Computed values

* OH/H-terminated Ge(100)-(2×1), one OH and one H per dimer with the OH all on one side of the row, with 3.1 OH per nm² replaced by Cl, A = 1.28 nm² per surface cell: r2SCAN+rVV10 (remark: from a provisional projection) mean Cl-Ge ICOHP for added Cl bonded to 1 Ge -6.21 eV, mean BO(Cl–Ge) by ICOBI, added Cl bonded to 1 Ge 0.87